DFT results

With one-shot HSE06 on r2SCAN+rVV10 orbitals and geometries, we obtain for an unsupported 5-cation-layer HfO₂ (101) slab cleaved from the tetragonal P42/nmc phase (reference cell for hkl: 3.6 × 3.6 × 5.2 Å, adsorbate loading per face: 1 HF per 45 Å²) (remark: not checked against measurements; sensitive to the arrangement of H; the k-mesh can miss a band edge) an average bulk-based EA of the two surfaces of 2.23 eV. Calculations on an unsupported 8-cation-layer ZrO₂ (112) slab cleaved from the tetragonal P42/nmc phase (reference cell for hkl: 3.6 × 3.6 × 5.2 Å, adsorbate loading per face: 4 H₂O per 37 Å²) with r2SCAN+rVV10 (remark: not checked against measurements; it may have no barrier to the lower form; sensitive to the arrangement of H; only metastable; the k-mesh can miss a band edge) yield an average bulk-based EA of the two surfaces of 1.77 eV. Calculations on a freestanding Hf₀.₅Zr₀.₅O₂ membrane with (211) faces and 4 cation layers, derived from the antipolar orthorhombic Pbca polymorph (orientation given in the axes of a 10.0 × 5.2 × 5.1 Å cell, Hf planes alternating with Zr planes, both faces clean) with one-shot HSE06 on r2SCAN+rVV10 orbitals and geometries (remark: not checked against measurements; the k-mesh can miss a band edge) yield an electron affinity from the bulk band edge for the surface with the higher vacuum level of 2.56 eV and a bulk-based EA of the surface with the lower E_vac of 2.53 eV.